{"formula": "cubic Sr2ZrPbO6", "sg": "#225", "xc": "MACE-MPA-0 (machine-learned potential)", "longitudinal speed of sound in a polycrystal [km/s]": 6.031, "transverse speed of sound in a polycrystal [km/s]": 3.255, "elastic Debye temperature [K]": 436.6}
{"formula": "tetragonal MoCoAl2", "sg": "#123", "xc": "r²SCAN", "remark": "doubtful: it includes the strain energy of another functional's geometry", "formation energy [eV/atom]": -0.33}
{"formula": "orthorhombic In2Ga2AlN5", "sg": "#21", "xc": "PBE", "density [g/cm³]": 5.902, "mean distance to the nearest neighbour [Å]": 2.007, "lattice constant a [Å]": 4.700, "lattice constant b [Å]": 23.74, "lattice constant c [Å]": 4.700}
{"formula": "MgCdZnO3", "sg": "Cm", "case": "+0.5% biaxial strain in the (001) plane", "xc": "MACE-MPA-0 (machine-learned potential)", "volume [Å³/atom]": 13.8}